Simulation summary

r²SCAN+rVV10 run on Ge2MoS7 (space group Pc) finished: formation energy = -0.5 eV/atom